Computed values

## triclinic CdPb2Sn3Te5Se in P1
PET-MAD-S 1.6 (machine-learned potential) results
volume: 32.3 Å³ per atom

## NbV3As4Te4 in C2
PET-OMat-S (machine-learned potential) results
volume: 19.6 Å³ per atom

## monoclinic HgZn2CdS4 in Pm
vdW-DF3-opt1 results
volume: 22.2 Å³ per atom

## monoclinic Cd2ZnS2Te in Cm
r²SCAN results
volume: 26.1 Å³ per atom

## monoclinic AgAlSSe in Cc
PET-OMat-S (machine-learned potential) results
volume: 23.4 Å³ per atom

## Ba8Sb3AsH4 in I4mm
PET-MAD-S 1.6 (machine-learned potential) results
volume: 31.4 Å³ per atom

## orthorhombic CoNi3Al3 in Imm2
EAM (force field) results
volume: 11.7 Å³ per atom

## MnHgSe2 in R-3m
PET-OMat-S (machine-learned potential) results
volume: 25.0 Å³ per atom